Calculated properties

With r²SCAN+rVV10, we obtain for a surface Mo atom (bonded to 10 Mo, and to Cl of the adsorbate; level with the adsorbate-free surface's top heavy atom; one of 6 alike) beside intact adsorbed WCl5 on clean Mo(110) (coverage 0.89 per nm²) (remark: at best metastable, as a reacted form is lower) a shortest bond length Mo-Mo of 2.66 Å, a longest bond length Mo-Mo of 3.17 Å and a bond length Mo-Cl (to the adsorbate) of 2.73 Å.